According to r²SCAN+rVV10, CaH$_2$ (001)/cubic C (110) has a work of separation of 1.70 J/m² and an interface dipole of -1.79 eV. At the r²SCAN+rVV10 level, NdHg (110)/Pd$_2$Ge (10$\bar{1}$0) shows a work of separation of 2.63 J/m², a shortest distance across of 2.70 Å and a contact potential of -1.48 eV. According to r²SCAN+rVV10, trigonal GeO$_2$ (10$\bar{1}$1)/In$_2$O$_3$ (100) has a work of separation of 1.49 J/m² and an interface dipole of -0.31 eV. At the r²SCAN+rVV10 level, TaTe$_2$ (20$\bar{1}$)/Si$_2$N$_2$O (100) (remark: this method failed a lab check: work of separation) shows a work of separation of 0.34 J/m². At the r²SCAN+rVV10 level, R-3c AlF3(0001) on C2/c Ta2O5(100) shows a work of separation of 1.27 J/m² and an interface dipole of 1.93 eV. At the r²SCAN+rVV10 level, Mo$_3$Al$_2$C (100)/TaAs$_2$ (20$\bar{1}$) (remark: the work of separation and contact potential missed their lab checks) shows a work of separation of 2.63 J/m². According to r²SCAN+rVV10, P-43m Cu3TaTe4(100) on Ibam Na3AgO2(110) has a work of separation of 0.73 J/m² and an interface dipole of 1.93 eV. According to r²SCAN+rVV10, ZrB$_2$ (10$\bar{1}$1)/CoSb$_3$ (110) (remark: this method failed a lab check: work of separation) has a work of separation of 1.98 J/m².